Simulation summary

PET-MAD-S 1.6+D3(BJ) (machine-learned potential) run on NaCuAl2Se4 in I-4, no. 82 finished: shear modulus (Hill average) = 17.56 GPa, Young's modulus (Hill average) = 47.52 GPa, elastic constant C11 = 75.29 GPa, elastic constant C12 = 44.23 GPa, elastic constant C13 = 46.41 GPa, elastic constant C33 = 61.97 GPa